compound  system  functional  remark  result
Si-O bond-breaking step in the wet etch of Si(OH)3-OAl(OH)2(H2O) (cluster model of Al silicate) by aqueous F⁻  3 further explicit waters, etchant at 1 mol/L, associative path  PBE0-D3(BJ)/SMD//B3LYP-D4  this method missed its lab check; the metal has fewer neighbors than in many solids, so may react far more easily than its film; the metal may hold too few waters; forms with a further bridge, which can be much lower, were left out  Gibbs energy barrier at 25 °C (largest rise from the reactants or any minimum reached first) 75.2 kJ/mol; log10 of the Eyring rate per bond in s⁻¹ (25 °C, 1 mol/L of etchant) -0.4
aqueous reaction in which F⁻ breaks the Ge-Ge bond of the Ge model cluster Ge(OH)3-GeH3  3 further explicit waters, etchant at 1 mol/L, associative path  r2SCAN-D4/SMD//B3LYP-D4  this method missed its lab check; ωB97M-V's barriers for Ge and SiGe are far above those from measured etch rates  Gibbs energy barrier at 25 °C (largest rise from the reactants or any minimum reached first) 116.5 kJ/mol; log10 of the Eyring rate per bond in s⁻¹ (25 °C, 1 mol/L of etchant) -7.6
aqueous reaction in which water splits the Si-O bond of the Al-silicate cluster Si(OH)3-OAl(OH)2(H2O)  3 further explicit waters, in pure water, associative path  PBE0-D3(BJ)/SMD//B3LYP-D4  this method missed its lab check; the metal has fewer neighbors than in many solids, so may react far more easily than its film; the metal may hold too few waters; forms with a further bridge, which can be much lower, were left out  Gibbs energy barrier at 25 °C (largest rise from the reactants or any minimum reached first) 83.8 kJ/mol; log10 of the Eyring rate per bond in s⁻¹ (25 °C, in pure water) -1.9
cleavage of the Si–O bond in Si(OH)3-OH by aqueous HF  3 further explicit waters, etchant at 1 mol/L, associative path  ωB97M-V/C-PCM//B3LYP-D4  this method missed its lab check  Gibbs energy barrier at 25 °C (largest rise from the reactants or any minimum reached first) 70.6 kJ/mol; log10 of the Eyring rate per bond in s⁻¹ (25 °C, 1 mol/L of etchant) 0.4
aqueous cleavage of the Ge-O bond of Ge(OH)3-OSiH3 (a cluster model of SiGe's oxide) by two HF  3 further explicit waters, etchant at 1 mol/L, its parts already together, an alternative to the lowest path found, associative path  LC-ωPBE-D3(BJ)/SMD//B3LYP-D4  this method missed its lab check  Gibbs energy barrier at 25 °C (largest rise from the reactants or any minimum reached first) 47.2 kJ/mol
the aqueous cleavage of the Si-O bond of Si(CH3)2(OH)-OSi(OH)3 (a cluster model of a low-k organosilicate) by water (helped by H3PO4)  3 further explicit waters, etchant at 1 mol/L, associative path  PBE0-D3(BJ)/SMD//B3LYP-D4  this method missed its lab check  Gibbs energy barrier at 25 °C (largest rise from the reactants or any minimum reached first) 103.4 kJ/mol; log10 of the Eyring rate per bond in s⁻¹ (25 °C, 1 mol/L of etchant) -5.3
breaking of the Si-Ge bond in a cluster model of SiGe, SiH2(OH)-GeH3, on reaction with F⁻ in the aqueous phase  3 further explicit waters, etchant at 1 mol/L, associative path  ωB97M-V/SMD//B3LYP-D4  this method missed its lab check; rough, as its top isn't a saddle; ωB97M-V's barriers for Ge and SiGe are far above those from measured etch rates  Gibbs energy barrier at 25 °C (largest rise from the reactants or any minimum reached first) 46.7 kJ/mol; log10 of the Eyring rate per bond in s⁻¹ (25 °C, 1 mol/L of etchant) 4.6; log10 of the second-order Eyring rate constant per bond in L mol⁻¹ s⁻¹ (25 °C, dilute limit) 4.6
H2SO4-assisted Si(NH2)3-NHSiH3 + H2O reaction (aqueous Si–N cleavage, silicon nitride cluster model)  3 further explicit waters, etchant at 1 mol/L, its parts already together, an alternative to the lowest path found, associative path  ωB97M-V/C-PCM//B3LYP-D4  this method missed its lab check; rough, as a constrained structure stands in for a saddle; ωB97M-V's Si-N barriers are far below those from measured etch rates  Gibbs energy barrier at 25 °C (largest rise from the reactants or any minimum reached first) 49.9 kJ/mol
oxidation of the Si-Si linkage in Si(SiH3)2(OH)-SiH3 (a molecular model of silicon) in aqueous media with H2O2 as the oxidant  6 further explicit waters, etchant at 1 mol/L, an alternative to the lowest path found, multistep oxidation  LC-ωPBE-D3(BJ)/SMD//B3LYP-D4  this method missed its lab check  Gibbs energy barrier at 25 °C (largest rise from the reactants or any minimum reached first) 114.8 kJ/mol
the aqueous cleavage of the Si-Si bond of Si(OH)3-SiH2CH3 (a cluster model of carbon-doped silicon) by OH⁻  3 further explicit waters, etchant at 1 mol/L, associative path  r2SCAN-D4/SMD//B3LYP-D4  this method missed its lab check; B3LYP-D4 and ωB97M-V disagree, so the saddle may be misplaced  Gibbs energy barrier at 25 °C (largest rise from the reactants or any minimum reached first) 58.4 kJ/mol; log10 of the Eyring rate per bond in s⁻¹ (25 °C, 1 mol/L of etchant) 2.6
aqueous cleavage of the Si-F bond of Si(OSiH3)3-F (a cluster model of fluorinated SiO2) by water  3 further explicit waters, in pure water, associative path  DLPNO-CCSD(T)/CBS//B3LYP-D4 plus ωB97M-V/SMD solvation  this method missed its lab check  Gibbs energy barrier at 25 °C (largest rise from the reactants or any minimum reached first) 85.2 kJ/mol; log10 of the Eyring rate per bond in s⁻¹ (25 °C, in pure water) -2.1
aqueous cleavage of the Si-O bond of SiF2-O in the ring SiF2O(SiH2O) (a cluster model of strained SiO2) by water  3 further explicit waters, in pure water, associative path  DLPNO-CCSD(T)/CBS//B3LYP-D4 plus ωB97M-V/SMD solvation  this method missed its lab check; rough, as its top isn't a saddle  Gibbs energy barrier at 25 °C (largest rise from the reactants or any minimum reached first) 27.4 kJ/mol; log10 of the Eyring rate per bond in s⁻¹ (25 °C, in pure water) 8.0